Simulation summary

| Formula | Space group | Case | Functional | Remark | Highest phonon wavenumber at q = 0 (without LO–TO splitting) [cm⁻¹] |
|---|---|---|---|---|---|
| B2PAs | P3m1 | ε_biax = -2.4% in the (0001) plane | GGA-PBEsol | without LO-TO splitting | 795 |